Simulation summary

Formula & Space group & System & Theory & Result \\
\hline
GeO$_{2}$ & Pnma & point defect Ga$_\text{Ge}$, 1 of 8 replaced & DFT (PBEsol) & substitution energy 1.81 eV \\
CoTi & - & slab cut parallel to the (001) plane, t ≈ 8 Å, outermost Co atoms replaced with Ir & HSE12 & work function 4.90 eV \\